First-principles data

[MS-PBEl] Ba3CaSr2Fe2O12 (space group P-4) (remark: doubtful: it includes the strain energy of another functional's geometry): Ba2SrFeO6–Ca2SrFeO6 mixing energy (I4/m endmembers as reference) = 22.27 meV per atom